{"formula": "hexagonal InGaS2", "sg": "P-6m2", "xc": "PBE+D3(BJ)", "Hill shear modulus [GPa]": 18.07, "Young's modulus (Voigt–Reuss–Hill average) [GPa]": 45.48, "single-crystal elastic constant C11 [GPa]": 87.85, "single-crystal elastic constant C12 [GPa]": 26.10}
{"formula": "monoclinic Nb2Mo2Se5S", "sg": "Pm", "xc": "PET-OMat-S (machine-learned potential)", "Hill shear modulus [GPa]": 36.11, "Young's modulus (Voigt–Reuss–Hill average) [GPa]": 90.05, "Γ-point frequency of the computational cell's topmost phonon branch [1/cm]": 319.5, "mixing enthalpy with respect to P21/m NbMoSe3 and P21/m NbMoS3 [meV atom⁻¹]": 26.97, "Poisson's ratio (Hill)": 0.247, "vL (polycrystal) [km s⁻¹]": 3.969}
{"formula": "tetragonal Cs2SnGeBr6", "sg": "P4/mmm", "xc": "PET-OMat-S (machine-learned potential)", "Hill shear modulus [GPa]": 9.99, "Young's modulus (Voigt–Reuss–Hill average) [GPa]": 25.83, "single-crystal elastic constant C11 [GPa]": 45.22, "single-crystal elastic constant C12 [GPa]": 8.37, "single-crystal elastic constant C13 [GPa]": 8.53, "single-crystal elastic constant C33 [GPa]": 44.95}
{"formula": "rhombohedral InAlO3", "sg": "R3c", "xc": "MACE-MPA-0 (machine-learned potential)", "Hill shear modulus [GPa]": 91.25, "Young's modulus (Voigt–Reuss–Hill average) [GPa]": 231.6, "single-crystal elastic constant C11 [GPa]": 344.3, "single-crystal elastic constant C12 [GPa]": 148.2, "single-crystal elastic constant C13 [GPa]": 84.69, "single-crystal elastic constant C33 [GPa]": 231.4}
{"formula": "rhombohedral ZnSiN2", "sg": "R3m", "xc": "PET-OMAD-S+D3(BJ) (machine-learned potential)", "Hill shear modulus [GPa]": 93.15, "Young's modulus (Voigt–Reuss–Hill average) [GPa]": 240.5, "single-crystal elastic constant C11 [GPa]": 341.0, "single-crystal elastic constant C12 [GPa]": 120.5, "single-crystal elastic constant C13 [GPa]": 104.7, "single-crystal elastic constant C33 [GPa]": 382.5}
{"formula": "monoclinic SnSiGe2", "sg": "Cm", "xc": "GFN1-xTB (tight binding)", "Hill shear modulus [GPa]": 28.91, "Young's modulus (Voigt–Reuss–Hill average) [GPa]": 76.59, "mixing enthalpy with respect to P63mc SiGe and P63mc SnGe [meV atom⁻¹]": -46.49, "Poisson's ratio (Hill)": 0.325, "hardness (Vickers, empirical estimate) [GPa]": 4.366, "vL (polycrystal) [km s⁻¹]": 4.810}
{"formula": "monoclinic W2MoSiGe5", "sg": "C2", "xc": "PET-MAD-S 1.6+D3(BJ) (machine-learned potential)", "Hill shear modulus [GPa]": 130.2, "Young's modulus (Voigt–Reuss–Hill average) [GPa]": 315.7, "Γ-point frequency of the computational cell's topmost phonon branch [1/cm]": 365.7, "mixing enthalpy with respect to C222 W2MoSi6 and C222 W2MoGe6 [meV atom⁻¹]": 16.95}
{"formula": "cubic SrCaTi2O6", "sg": "Fm-3m", "xc": "r2SCAN", "Hill shear modulus [GPa]": 119.7, "Young's modulus (Voigt–Reuss–Hill average) [GPa]": 297.2}